{"formula": "O vacancy with added H and OH near the interface of SiO2 on the polar faces of 4H-SiC", "case": "0.7 Å into the a-SiO2 from interface 2, (000-1) C face of 4H-SiC in contact with SiO2", "xc": "HSE06", "remark": "one site in one model; shallow levels aren't counted; a lower structure may be missing; its depth differs with its charge", "stable charge across the gap of 4H-SiC [e]": 0.00}